1. PrNd6Se8 (Fm-3m): r2SCAN Drude plasma frequency calculated with r2SCAN 4.06 eV, ρ(300 K) for 8 nm × 8 nm wire from r2SCAN 55.6 micro-ohm cm, phonon-limited electrical resistivity at 77 K from the Ziman formula 8.89 micro-ohm cm, r2SCAN Drude scattering time τ at room temperature 6.9 fs, r2SCAN relative temperature coefficient of the electron-phonon resistivity, d(ln ρ)/dT, at room temperature 0.345 % per K, r2SCAN electrical resistivity anisotropy ratio (max/min) 1.00